Relaxed structures from a DFT study of these cases:
- a 2-atom Bi cluster on bare RuO2(110)
- a single Bi adatom on bare RuO2(110)
- a 3-atom Bi cluster on bare RuO2(110)
- a 4-atom Bi cluster on bare RuO2(110)
- a 5-atom Bi cluster on bare RuO2(110)
- a 6-atom Bi cluster on bare RuO2(110)

They can include metastable forms and reference structures, such as a clean host or a free molecule. Learned potentials proposed many of the starting structures, and made any amorphous part.

A slab (Bi2O72Ru36, net moment 6.8 μB), relaxed in RPBE with the first 36 atoms held:
110
Lattice="11.253 0 0 -4.1649 10.4539 0 0 0 27.3" pbc="T T F"
O 0 0 2
O 8.684 1.742 2
O 6.114 3.484 2
O 3.544 5.227 2
O 0.975 6.969 2
O -1.595 8.711 2
O 2.367 0.725 3.229
Ru 4.342 0.871 3.229
Ru 9.968 0.871 3.229
O 6.316 1.017 3.229
O -0.202 2.467 3.229
Ru 1.772 2.613 3.229
Ru 7.399 2.613 3.229
O 3.747 2.759 3.229
O 8.481 4.21 3.229
Ru -0.797 4.356 3.229
Ru 4.829 4.356 3.229
O 1.177 4.502 3.229
O 5.912 5.952 3.229
Ru 2.259 6.098 3.229
Ru 7.886 6.098 3.229
O -1.393 6.244 3.229
O 3.342 7.694 3.229
Ru -0.31 7.84 3.229
Ru 5.316 7.84 3.229
O 7.291 7.986 3.229
O 0.772 9.437 3.229
Ru -2.88 9.582 3.229
Ru 2.747 9.582 3.229
O 4.721 9.728 3.229
O 0 0 4.457
O 8.684 1.742 4.457
O 6.114 3.484 4.457
O 3.544 5.227 4.457
O 0.975 6.969 4.457
O -1.595 8.711 4.457
O 4.33 0.857 5.145
O 1.764 2.604 5.147
O -0.804 4.347 5.146
O 7.881 6.089 5.146
O 5.312 7.829 5.147
O 2.738 9.566 5.145
O 6.706 1.591 6.423
Ru 3.065 1.724 6.396
O 4.142 3.334 6.428
Ru 0.484 3.48 6.39
O 1.57 5.081 6.43
Ru 9.167 5.221 6.393
O -1.001 6.821 6.428
Ru 6.598 6.964 6.39
O 7.684 8.566 6.431
Ru 4.012 8.712 6.396
O 0.373 8.847 6.449
O 5.109 10.309 6.428
Ru 1.454 10.442 6.4
O 1.966 0.131 6.459
Ru 8.674 1.734 6.478
O -0.607 1.874 6.459
Ru 6.111 3.472 6.479
O 8.08 3.617 6.453
Ru 3.54 5.215 6.476
O 5.51 5.356 6.459
Ru 0.97 6.962 6.469
O 2.939 7.102 6.458
Ru -1.599 8.704 6.471
Ru 7.079 10.446 6.476
O 1.78 2.621 7.643
O 5.321 7.85 7.644
O 4.365 0.894 7.651
O -0.799 4.363 7.662
O 7.894 6.099 7.662
O 2.76 9.612 7.651
O 8.643 1.705 8.445
O 6.094 3.433 8.446
O 3.529 5.167 8.449
O 0.954 6.931 8.433
O -1.622 8.678 8.436
O 7.038 10.418 8.448
Ru 1.745 2.607 9.539
Ru 5.32 7.813 9.539
O 2.339 0.737 9.642
Ru -0.822 4.342 9.553
Ru 7.883 6.07 9.554
O 3.363 7.673 9.644
O 0.759 9.416 9.62
Ru 4.32 0.849 9.682
O -0.211 2.48 9.696
O 8.48 4.207 9.735
O 5.926 5.949 9.694
Ru 2.263 6.082 9.743
Ru -0.313 7.831 9.719
Ru -2.898 9.581 9.741
Ru 2.734 9.554 9.682
Ru 9.935 0.856 9.795
Ru 7.372 2.573 9.827
O 3.701 2.712 9.814
Ru 4.827 4.32 9.791
O 1.135 4.485 9.768
O -1.405 6.225 9.797
O 7.291 7.942 9.767
O 4.694 9.669 9.816
O 6.276 0.957 9.874
O 0.004 0.017 10.871
O 3.557 5.238 10.869
O 8.675 1.734 10.957
O 6.111 3.473 10.952
O -1.506 8.838 11.05
O 1.062 7.097 11.057
Bi 2.079 8.616 12.309
Bi -0.477 10.344 12.307

A slab (Bi3O72Ru36, net moment 2.2 μB), relaxed in PBEsol with the first 36 atoms held:
111
Lattice="11.253 0 0 -4.1649 10.4539 0 0 0 27.3" pbc="T T F"
O 0 0 2
O 8.684 1.742 2
O 6.114 3.484 2
O 3.544 5.227 2
O 0.975 6.969 2
O -1.595 8.711 2
O 2.367 0.725 3.229
Ru 4.342 0.871 3.229
Ru 9.968 0.871 3.229
O 6.316 1.017 3.229
O -0.202 2.467 3.229
Ru 1.772 2.613 3.229
Ru 7.399 2.613 3.229
O 3.747 2.759 3.229
O 8.481 4.21 3.229
Ru -0.797 4.356 3.229
Ru 4.829 4.356 3.229
O 1.177 4.502 3.229
O 5.912 5.952 3.229
Ru 2.259 6.098 3.229
Ru 7.886 6.098 3.229
O -1.393 6.244 3.229
O 3.342 7.694 3.229
Ru -0.31 7.84 3.229
Ru 5.316 7.84 3.229
O 7.291 7.986 3.229
O 0.772 9.437 3.229
Ru -2.88 9.582 3.229
Ru 2.747 9.582 3.229
O 4.721 9.728 3.229
O 0 0 4.457
O 8.684 1.742 4.457
O 6.114 3.484 4.457
O 3.544 5.227 4.457
O 0.975 6.969 4.457
O -1.595 8.711 4.457
O 4.337 0.875 5.113
O 1.764 2.613 5.123
O -0.795 4.347 5.123
O 7.891 6.095 5.113
O 5.319 7.841 5.108
O 2.747 9.585 5.108
Ru 5.628 0.005 6.313
Ru 3.042 1.746 6.335
Ru -2.073 5.213 6.335
Ru 6.606 6.972 6.313
Ru 4.031 8.71 6.318
Ru 0 -0.001 6.389
O 1.967 0.136 6.38
O 6.713 1.609 6.373
Ru 8.683 1.742 6.389
O -0.599 1.882 6.383
O 4.137 3.347 6.369
Ru 0.487 3.484 6.353
Ru 6.108 3.487 6.396
O 8.082 3.62 6.38
O 1.574 5.087 6.373
Ru 3.545 5.224 6.38
O 5.516 5.366 6.361
O -0.991 6.824 6.369
Ru 0.972 6.969 6.38
O 2.943 7.106 6.365
O 7.694 8.574 6.373
Ru -1.591 8.707 6.396
O 0.374 8.853 6.361
O 5.119 10.316 6.371
O 4.344 0.876 7.53
O 7.89 6.102 7.53
O 5.317 7.848 7.532
O 2.753 9.586 7.533
O 1.779 2.615 7.579
O -0.799 4.362 7.579
O 8.667 1.746 8.313
O 6.081 3.489 8.333
O 3.578 5.215 8.292
O 0.95 6.996 8.291
O -1.579 8.682 8.333
O -4.155 10.439 8.313
Ru 4.363 0.847 9.399
Ru 7.856 6.108 9.399
Ru 5.327 7.856 9.401
Ru 2.756 9.599 9.401
O 2.414 0.708 9.536
Ru 9.973 0.878 9.528
O -0.204 2.465 9.516
O 8.448 4.246 9.536
O 1.199 4.534 9.509
Ru 2.316 6.184 9.477
O 3.377 7.747 9.499
O 6.316 1.002 9.565
Ru 1.78 2.58 9.561
Ru 7.38 2.634 9.565
O 3.734 2.7 9.615
Ru 4.792 4.343 9.611
Ru -0.832 4.351 9.56
O 5.895 5.981 9.58
O -1.443 6.21 9.615
Ru -0.308 7.8 9.612
O 7.277 7.98 9.564
O 0.805 9.432 9.58
Ru -2.854 9.572 9.565
O 4.719 9.726 9.554
O 6.095 3.481 10.66
O -1.591 8.692 10.66
O 0.056 0.081 10.814
O 8.739 1.824 10.814
O 3.461 5.204 10.805
O 0.984 6.883 10.806
Bi 1.35 4.748 11.742
Bi 1.033 1.529 12.117
Bi 9.724 3.268 12.117

A slab (Bi3O72Ru36, net moment 2.6 μB), relaxed in PBEsol with the first 36 atoms held:
111
Lattice="11.253 0 0 -4.1649 10.4539 0 0 0 27.3" pbc="T T F"
O 0 0 2
O 8.684 1.742 2
O 6.114 3.484 2
O 3.544 5.227 2
O 0.975 6.969 2
O -1.595 8.711 2
O 2.367 0.725 3.229
Ru 4.342 0.871 3.229
Ru 9.968 0.871 3.229
O 6.316 1.017 3.229
O -0.202 2.467 3.229
Ru 1.772 2.613 3.229
Ru 7.399 2.613 3.229
O 3.747 2.759 3.229
O 8.481 4.21 3.229
Ru -0.797 4.356 3.229
Ru 4.829 4.356 3.229
O 1.177 4.502 3.229
O 5.912 5.952 3.229
Ru 2.259 6.098 3.229
Ru 7.886 6.098 3.229
O -1.393 6.244 3.229
O 3.342 7.694 3.229
Ru -0.31 7.84 3.229
Ru 5.316 7.84 3.229
O 7.291 7.986 3.229
O 0.772 9.437 3.229
Ru -2.88 9.582 3.229
Ru 2.747 9.582 3.229
O 4.721 9.728 3.229
O 0 0 4.457
O 8.684 1.742 4.457
O 6.114 3.484 4.457
O 3.544 5.227 4.457
O 0.975 6.969 4.457
O -1.595 8.711 4.457
O 4.343 0.885 5.123
O 1.785 2.62 5.123
O -0.788 4.358 5.113
O 7.891 6.101 5.107
O 5.317 7.846 5.107
O 2.746 9.592 5.113
Ru 5.622 0.019 6.333
Ru 0.507 3.487 6.334
Ru -2.079 5.226 6.313
Ru 6.606 6.976 6.316
Ru 4.03 8.714 6.313
Ru 0.004 0.008 6.382
O 1.975 0.146 6.37
O 6.719 1.613 6.385
Ru 3.062 1.749 6.351
Ru 8.693 1.746 6.399
O -0.588 1.885 6.365
O 4.148 3.351 6.386
Ru 6.119 3.491 6.393
O 8.089 3.623 6.369
O 1.582 5.097 6.385
Ru 3.549 5.234 6.393
O 5.517 5.371 6.366
O -0.99 6.834 6.364
Ru 0.975 6.979 6.399
O 2.943 7.113 6.37
O 7.694 8.58 6.367
Ru -1.588 8.717 6.381
O 0.374 8.863 6.365
O 5.121 10.321 6.364
O -0.794 4.356 7.529
O 7.883 6.1 7.53
O 5.32 7.838 7.53
O 2.746 9.586 7.529
O 4.347 0.87 7.577
O 1.77 2.618 7.577
O 11.228 0.023 8.292
O 8.727 1.75 8.333
O 6.14 3.493 8.315
O 3.543 5.254 8.315
O 0.966 7.013 8.334
O -1.563 8.697 8.291
Ru -0.807 4.392 9.399
Ru 7.883 6.095 9.399
Ru 5.315 7.837 9.399
Ru 2.784 9.587 9.399
O 2.354 0.705 9.513
O 6.361 0.996 9.53
O 3.759 2.777 9.51
Ru 4.834 4.364 9.527
O 1.141 4.535 9.531
O 7.264 7.947 9.491
Ru -2.93 9.507 9.479
Ru 4.388 0.892 9.558
Ru 10.017 0.895 9.614
O -0.18 2.541 9.613
Ru 7.431 2.606 9.564
Ru 1.775 2.663 9.558
O 8.494 4.238 9.56
O 5.921 5.967 9.55
Ru 2.241 6.126 9.564
O -1.419 6.26 9.578
O 3.364 7.717 9.56
Ru -0.306 7.895 9.614
O 0.832 9.485 9.613
O 4.746 9.71 9.577
O 8.716 1.758 10.66
O 0.978 7.006 10.659
O 0.093 0.038 10.804
O 6.071 3.417 10.814
O 3.497 5.162 10.814
O -1.593 8.812 10.807
Bi 2.222 0.511 11.732
Bi 5.095 1.985 12.119
Bi 2.529 3.725 12.119

A slab (Bi3O72Ru36, net moment 4.9 μB), relaxed in PBEsol with the first 36 atoms held:
111
Lattice="11.253 0 0 -4.1649 10.4539 0 0 0 27.3" pbc="T T F"
O 0 0 2
O 8.684 1.742 2
O 6.114 3.484 2
O 3.544 5.227 2
O 0.975 6.969 2
O -1.595 8.711 2
O 2.367 0.725 3.229
Ru 4.342 0.871 3.229
Ru 9.968 0.871 3.229
O 6.316 1.017 3.229
O -0.202 2.467 3.229
Ru 1.772 2.613 3.229
Ru 7.399 2.613 3.229
O 3.747 2.759 3.229
O 8.481 4.21 3.229
Ru -0.797 4.356 3.229
Ru 4.829 4.356 3.229
O 1.177 4.502 3.229
O 5.912 5.952 3.229
Ru 2.259 6.098 3.229
Ru 7.886 6.098 3.229
O -1.393 6.244 3.229
O 3.342 7.694 3.229
Ru -0.31 7.84 3.229
Ru 5.316 7.84 3.229
O 7.291 7.986 3.229
O 0.772 9.437 3.229
Ru -2.88 9.582 3.229
Ru 2.747 9.582 3.229
O 4.721 9.728 3.229
O 0 0 4.457
O 8.684 1.742 4.457
O 6.114 3.484 4.457
O 3.544 5.227 4.457
O 0.975 6.969 4.457
O -1.595 8.711 4.457
O 4.348 0.877 5.108
O 1.779 2.621 5.109
O -0.792 4.365 5.112
O 7.893 6.106 5.112
O 5.321 7.849 5.109
O 2.75 9.59 5.108
Ru 5.63 0.005 6.317
Ru 3.062 1.744 6.314
Ru 0.487 3.493 6.318
Ru -2.079 5.231 6.323
Ru 6.609 6.972 6.318
Ru 4.032 8.717 6.314
Ru 0.004 0.01 6.398
O 1.972 0.142 6.362
O 6.72 1.612 6.381
Ru 8.687 1.75 6.399
O -0.599 1.887 6.357
O 4.151 3.354 6.382
Ru 6.12 3.49 6.399
O 8.086 3.627 6.361
O 1.58 5.097 6.387
Ru 3.552 5.234 6.398
O 5.519 5.369 6.357
O -0.991 6.835 6.384
Ru 0.978 6.975 6.398
O 2.947 7.112 6.362
O 7.695 8.581 6.387
Ru -1.591 8.716 6.398
O 0.378 8.855 6.363
O 5.124 10.324 6.383
O 4.346 0.871 7.535
O 1.774 2.61 7.523
O -0.8 4.338 7.534
O 7.87 6.089 7.534
O 5.313 7.84 7.523
O 2.745 9.587 7.536
O 0.009 0.065 8.323
O 8.706 1.782 8.32
O 6.143 3.52 8.32
O 3.602 5.258 8.323
O 1.014 7.005 8.32
O -1.576 8.761 8.32
Ru 4.373 0.898 9.399
Ru 1.806 2.635 9.388
O -1.365 6.285 9.392
Ru 5.324 7.879 9.388
Ru 2.761 9.621 9.4
O 3.757 2.759 9.535
Ru -0.771 4.402 9.454
O 1.21 4.504 9.475
Ru 7.919 6.14 9.454
O 7.281 8.017 9.475
O 4.717 9.738 9.535
O 2.413 0.763 9.57
Ru 9.989 0.918 9.619
O 6.326 1.031 9.552
O -0.146 2.526 9.599
Ru 7.434 2.665 9.62
O 8.526 4.276 9.593
Ru 4.866 4.392 9.619
O 5.946 6.026 9.599
Ru 2.294 6.117 9.572
O 3.36 7.751 9.57
Ru -0.292 7.867 9.552
O 0.798 9.475 9.589
Ru -2.874 9.621 9.572
O 11.247 0 10.679
O 8.703 1.773 10.711
O 6.136 3.514 10.71
O 3.547 5.221 10.68
O 0.915 6.867 10.807
O -1.668 8.618 10.808
Bi -0.124 5.347 12.097
Bi -2.694 7.09 12.097
Bi -0.885 6.992 14.336

A slab (Bi3O72Ru36, net moment 8.9 μB), relaxed in r2SCAN+rVV10 with the first 36 atoms held:
111
Lattice="11.253 0 0 -4.1649 10.4539 0 0 0 27.3" pbc="T T F"
O 0 0 2
O 8.684 1.742 2
O 6.114 3.484 2
O 3.544 5.227 2
O 0.975 6.969 2
O -1.595 8.711 2
O 2.367 0.725 3.229
Ru 4.342 0.871 3.229
Ru 9.968 0.871 3.229
O 6.316 1.017 3.229
O -0.202 2.467 3.229
Ru 1.772 2.613 3.229
Ru 7.399 2.613 3.229
O 3.747 2.759 3.229
O 8.481 4.21 3.229
Ru -0.797 4.356 3.229
Ru 4.829 4.356 3.229
O 1.177 4.502 3.229
O 5.912 5.952 3.229
Ru 2.259 6.098 3.229
Ru 7.886 6.098 3.229
O -1.393 6.244 3.229
O 3.342 7.694 3.229
Ru -0.31 7.84 3.229
Ru 5.316 7.84 3.229
O 7.291 7.986 3.229
O 0.772 9.437 3.229
Ru -2.88 9.582 3.229
Ru 2.747 9.582 3.229
O 4.721 9.728 3.229
O 0 0 4.457
O 8.684 1.742 4.457
O 6.114 3.484 4.457
O 3.544 5.227 4.457
O 0.975 6.969 4.457
O -1.595 8.711 4.457
O 4.341 0.881 5.116
O 1.782 2.616 5.116
O -0.791 4.351 5.106
O 7.887 6.094 5.1
O 5.312 7.84 5.1
O 2.74 9.586 5.106
Ru 5.616 0.019 6.349
Ru 0.509 3.482 6.348
Ru 9.172 5.218 6.323
Ru 6.602 6.97 6.326
Ru 4.023 8.709 6.323
Ru -0.002 0.003 6.396
O 1.975 0.147 6.378
O 6.716 1.6 6.4
Ru 3.057 1.742 6.367
Ru 8.694 1.739 6.419
O -0.585 1.889 6.372
O 4.14 3.338 6.395
Ru 6.116 3.486 6.415
O 8.093 3.625 6.386
O 1.571 5.088 6.399
Ru 3.545 5.229 6.414
O 5.521 5.375 6.375
O -1.001 6.818 6.368
Ru 0.968 6.978 6.419
O 2.942 7.118 6.386
O 7.683 8.565 6.374
Ru -1.592 8.711 6.396
O 0.377 8.867 6.372
O 5.11 10.305 6.368
O 4.341 0.864 7.606
O 1.767 2.61 7.605
O -0.799 4.348 7.565
O 7.882 6.093 7.564
O 5.313 7.834 7.564
O 2.74 9.578 7.565
O 11.227 0.01 8.307
O 6.135 3.501 8.336
O 3.551 5.253 8.335
O -1.577 8.692 8.306
O 8.744 1.732 8.366
O 0.944 7.021 8.366
Ru -0.804 4.394 9.423
Ru 7.885 6.084 9.417
Ru 5.304 7.835 9.417
Ru 2.785 9.591 9.423
O 6.373 1.006 9.547
O 3.757 2.774 9.525
O 1.146 4.549 9.547
O 7.263 7.945 9.547
Ru -2.934 9.504 9.495
O 2.352 0.703 9.589
Ru 4.394 0.891 9.574
Ru 7.444 2.599 9.598
Ru 1.771 2.669 9.572
O 8.486 4.223 9.623
Ru 4.831 4.359 9.555
O 5.916 5.959 9.639
Ru 2.232 6.134 9.599
O 3.353 7.704 9.625
Ru 10.021 0.889 9.689
O -0.178 2.529 9.681
O -1.421 6.266 9.653
Ru -0.313 7.896 9.685
O 0.82 9.482 9.681
O 4.752 9.71 9.653
O 8.733 1.73 10.765
O 0.949 7.01 10.758
O 0.111 0.022 10.885
O 6.063 3.407 10.861
O 3.49 5.151 10.863
O -1.617 8.823 10.885
Bi 2.219 0.492 11.78
Bi 5.118 2.004 12.177
Bi 2.535 3.751 12.176

A slab (Bi3O72Ru36, net moment 5.3 μB), relaxed in RPBE with the first 36 atoms held:
111
Lattice="11.253 0 0 -4.1649 10.4539 0 0 0 27.3" pbc="T T F"
O 0 0 2
O 8.684 1.742 2
O 6.114 3.484 2
O 3.544 5.227 2
O 0.975 6.969 2
O -1.595 8.711 2
O 2.367 0.725 3.229
Ru 4.342 0.871 3.229
Ru 9.968 0.871 3.229
O 6.316 1.017 3.229
O -0.202 2.467 3.229
Ru 1.772 2.613 3.229
Ru 7.399 2.613 3.229
O 3.747 2.759 3.229
O 8.481 4.21 3.229
Ru -0.797 4.356 3.229
Ru 4.829 4.356 3.229
O 1.177 4.502 3.229
O 5.912 5.952 3.229
Ru 2.259 6.098 3.229
Ru 7.886 6.098 3.229
O -1.393 6.244 3.229
O 3.342 7.694 3.229
Ru -0.31 7.84 3.229
Ru 5.316 7.84 3.229
O 7.291 7.986 3.229
O 0.772 9.437 3.229
Ru -2.88 9.582 3.229
Ru 2.747 9.582 3.229
O 4.721 9.728 3.229
O 0 0 4.457
O 8.684 1.742 4.457
O 6.114 3.484 4.457
O 3.544 5.227 4.457
O 0.975 6.969 4.457
O -1.595 8.711 4.457
O 7.889 6.096 5.145
O 5.312 7.838 5.142
O 4.344 0.883 5.165
O 1.789 2.623 5.162
O -0.786 4.363 5.152
O 2.734 9.587 5.151
Ru 5.614 0.015 6.422
Ru 11.244 0.014 6.416
O 1.973 0.152 6.425
Ru 3.062 1.747 6.439
O -0.59 1.896 6.409
Ru 0.51 3.486 6.413
O 8.093 3.62 6.444
Ru -2.08 5.223 6.391
O 5.52 5.368 6.437
O -1.002 6.837 6.448
Ru 6.603 6.971 6.39
O 2.939 7.113 6.437
O 7.682 8.577 6.429
Ru 4.021 8.709 6.383
O 0.364 8.864 6.446
O 5.108 10.312 6.41
O 6.719 1.605 6.466
Ru 8.695 1.74 6.474
O 4.148 3.343 6.463
Ru 6.121 3.486 6.473
O 1.577 5.093 6.46
Ru 3.547 5.231 6.465
Ru 0.968 6.98 6.472
Ru -1.604 8.722 6.467
O 5.311 7.831 7.647
O 4.333 0.861 7.713
O 1.769 2.607 7.703
O -0.794 4.35 7.653
O 7.878 6.095 7.652
O 2.747 9.581 7.654
O -0.011 0.036 8.348
O 6.151 3.49 8.446
O 3.553 5.248 8.425
O -1.597 8.732 8.44
O 8.761 1.729 8.452
O 0.968 7.02 8.458
Ru 5.315 7.832 9.54
Ru -0.797 4.389 9.553
Ru 7.886 6.102 9.552
O 7.256 7.956 9.64
Ru 2.796 9.581 9.554
O 6.375 0.996 9.695
Ru 7.474 2.583 9.715
Ru 1.785 2.677 9.724
O 3.771 2.775 9.694
O 8.499 4.236 9.738
Ru 4.832 4.363 9.695
O 1.155 4.541 9.682
O 5.925 5.96 9.743
Ru 2.245 6.121 9.741
O -1.415 6.26 9.73
Ru -3.004 9.579 9.658
O 2.34 0.731 9.802
Ru 10.103 0.838 9.824
Ru 4.396 0.894 9.75
O -0.158 2.535 9.813
O 3.364 7.704 9.757
Ru -0.31 7.896 9.765
O 0.84 9.478 9.795
O 4.766 9.694 9.773
O 8.773 1.725 10.841
O 0.956 6.99 10.864
O 6.106 3.431 11.012
O -1.676 8.807 11.008
O 3.498 5.172 11.059
O -4.082 10.446 11.167
Bi 2.357 0.393 12.051
Bi 5.165 2.033 12.412
Bi 2.538 3.733 12.421

A slab (Bi3O72Ru36, net moment 9 μB), relaxed in r2SCAN+rVV10 with the first 36 atoms held:
111
Lattice="11.253 0 0 -4.1649 10.4539 0 0 0 27.3" pbc="T T F"
O 0 0 2
O 8.684 1.742 2
O 6.114 3.484 2
O 3.544 5.227 2
O 0.975 6.969 2
O -1.595 8.711 2
O 2.367 0.725 3.229
Ru 4.342 0.871 3.229
Ru 9.968 0.871 3.229
O 6.316 1.017 3.229
O -0.202 2.467 3.229
Ru 1.772 2.613 3.229
Ru 7.399 2.613 3.229
O 3.747 2.759 3.229
O 8.481 4.21 3.229
Ru -0.797 4.356 3.229
Ru 4.829 4.356 3.229
O 1.177 4.502 3.229
O 5.912 5.952 3.229
Ru 2.259 6.098 3.229
Ru 7.886 6.098 3.229
O -1.393 6.244 3.229
O 3.342 7.694 3.229
Ru -0.31 7.84 3.229
Ru 5.316 7.84 3.229
O 7.291 7.986 3.229
O 0.772 9.437 3.229
Ru -2.88 9.582 3.229
Ru 2.747 9.582 3.229
O 4.721 9.728 3.229
O 0 0 4.457
O 8.684 1.742 4.457
O 6.114 3.484 4.457
O 3.544 5.227 4.457
O 0.975 6.969 4.457
O -1.595 8.711 4.457
O 4.347 0.875 5.101
O 1.78 2.621 5.102
O -0.791 4.366 5.105
O 7.893 6.108 5.105
O 5.32 7.85 5.102
O 2.749 9.588 5.101
Ru 5.63 0.004 6.327
Ru 3.061 1.743 6.324
Ru 0.487 3.494 6.33
Ru -2.077 5.235 6.337
Ru 6.61 6.972 6.33
Ru 4.031 8.715 6.324
Ru 0 0.01 6.417
O 1.974 0.153 6.374
O 6.713 1.601 6.387
Ru 8.687 1.752 6.418
O -0.594 1.896 6.365
O 4.146 3.341 6.389
Ru 6.122 3.491 6.418
O 8.094 3.638 6.365
O 1.576 5.086 6.396
Ru 3.554 5.23 6.417
O 5.526 5.376 6.365
O -0.996 6.829 6.392
Ru 0.98 6.976 6.417
O 2.956 7.117 6.374
O 7.686 8.573 6.396
Ru -1.59 8.719 6.417
O 0.384 8.864 6.373
O 5.113 10.315 6.389
O 4.345 0.869 7.572
O 1.771 2.606 7.557
O -0.8 4.334 7.566
O 7.867 6.087 7.566
O 5.31 7.837 7.557
O 2.744 9.585 7.572
O -0.004 0.057 8.347
O 8.697 1.783 8.346
O 6.147 3.512 8.346
O 3.599 5.244 8.347
O 1.012 7.009 8.34
O -1.572 8.761 8.34
Ru 4.363 0.886 9.424
Ru 1.797 2.62 9.409
O -1.372 6.274 9.408
Ru 5.314 7.866 9.409
Ru 2.753 9.607 9.424
Ru -0.775 4.389 9.467
O 1.214 4.497 9.519
Ru 7.909 6.131 9.467
O 7.273 8.019 9.519
O 2.395 0.744 9.638
O 6.321 1.024 9.623
O 3.761 2.75 9.61
O 8.518 4.263 9.644
Ru 2.295 6.098 9.607
O 3.349 7.726 9.638
Ru -0.3 7.855 9.576
Ru -2.893 9.615 9.607
O 4.707 9.738 9.61
Ru 9.967 0.914 9.678
O -0.163 2.513 9.656
Ru 7.425 2.652 9.681
Ru 4.869 4.37 9.678
O 5.94 6.005 9.656
O 0.786 9.457 9.673
O 11.221 0.015 10.763
O 8.693 1.783 10.816
O 6.149 3.508 10.815
O 3.57 5.202 10.763
O 0.907 6.843 10.857
O -1.687 8.602 10.857
Bi -0.111 5.372 12.174
Bi -2.676 7.111 12.174
Bi -0.813 7.098 14.382

A slab (Bi3O72Ru36, net moment 6.9 μB), relaxed in RPBE with the first 36 atoms held:
111
Lattice="11.253 0 0 -4.1649 10.4539 0 0 0 27.3" pbc="T T F"
O 0 0 2
O 8.684 1.742 2
O 6.114 3.484 2
O 3.544 5.227 2
O 0.975 6.969 2
O -1.595 8.711 2
O 2.367 0.725 3.229
Ru 4.342 0.871 3.229
Ru 9.968 0.871 3.229
O 6.316 1.017 3.229
O -0.202 2.467 3.229
Ru 1.772 2.613 3.229
Ru 7.399 2.613 3.229
O 3.747 2.759 3.229
O 8.481 4.21 3.229
Ru -0.797 4.356 3.229
Ru 4.829 4.356 3.229
O 1.177 4.502 3.229
O 5.912 5.952 3.229
Ru 2.259 6.098 3.229
Ru 7.886 6.098 3.229
O -1.393 6.244 3.229
O 3.342 7.694 3.229
Ru -0.31 7.84 3.229
Ru 5.316 7.84 3.229
O 7.291 7.986 3.229
O 0.772 9.437 3.229
Ru -2.88 9.582 3.229
Ru 2.747 9.582 3.229
O 4.721 9.728 3.229
O 0 0 4.457
O 8.684 1.742 4.457
O 6.114 3.484 4.457
O 3.544 5.227 4.457
O 0.975 6.969 4.457
O -1.595 8.711 4.457
O 4.346 0.876 5.145
O 1.778 2.621 5.147
O -0.793 4.363 5.15
O 5.321 7.848 5.147
O 2.75 9.588 5.145
O 7.892 6.105 5.15
Ru 5.629 0.003 6.391
O 1.974 0.143 6.432
O 6.716 1.606 6.45
Ru 3.061 1.744 6.389
O -0.598 1.887 6.43
Ru 0.486 3.491 6.395
O 8.088 3.63 6.431
Ru -2.08 5.23 6.401
O 5.519 5.37 6.43
Ru 6.607 6.97 6.395
O 2.948 7.113 6.432
Ru 4.032 8.716 6.389
O 0.379 8.856 6.429
Ru 0.003 0.007 6.476
Ru 8.686 1.748 6.476
O 4.148 3.35 6.454
Ru 6.119 3.489 6.475
O 1.577 5.092 6.457
Ru 3.55 5.232 6.476
O -0.995 6.83 6.452
Ru 0.977 6.973 6.471
O 7.691 8.576 6.457
Ru -1.592 8.715 6.471
O 5.121 10.32 6.454
O 1.772 2.606 7.645
O 5.31 7.837 7.645
O 4.345 0.866 7.658
O -0.801 4.339 7.658
O 7.872 6.088 7.658
O 2.741 9.583 7.658
O 0.013 0.053 8.448
O 8.701 1.778 8.441
O 6.141 3.514 8.441
O 3.589 5.258 8.448
O 1.004 7.004 8.433
O -1.573 8.752 8.433
Ru 1.799 2.627 9.54
Ru 5.319 7.87 9.54
Ru 4.368 0.889 9.551
Ru -0.776 4.394 9.602
O 1.2 4.5 9.645
Ru 7.914 6.132 9.602
O -1.37 6.277 9.578
O 7.281 8.007 9.645
Ru 2.754 9.613 9.551
O 6.321 1.024 9.733
O 3.755 2.755 9.705
Ru 2.274 6.115 9.749
Ru -0.298 7.858 9.73
Ru -2.869 9.602 9.749
O 4.714 9.734 9.705
O 2.409 0.751 9.752
Ru 9.977 0.91 9.788
O -0.156 2.517 9.771
Ru 7.426 2.653 9.813
O 8.52 4.266 9.773
Ru 4.862 4.377 9.788
O 5.94 6.013 9.771
O 3.351 7.743 9.752
O 0.791 9.464 9.775
O -0.001 0 10.872
O 8.692 1.767 10.942
O 6.134 3.501 10.942
O 3.545 5.226 10.872
O 0.918 6.877 11.047
O -1.659 8.625 11.047
Bi -0.1 5.386 12.462
Bi -2.667 7.127 12.462
Bi -0.81 7.103 14.738
